DFT results

formula  symmetry  case  method  calculated band gap [eV]
Sc2GeSe4  C2/m  -  PBEsol  0.34
HfIrPtNi  Pmmm  -  HSE06  0.00
BaCaS2  R-3m  on the lattice of SrCaS2  r2SCAN  2.25
NbW3  Immm, No. 71  at 4 GPa  HSE06  0.00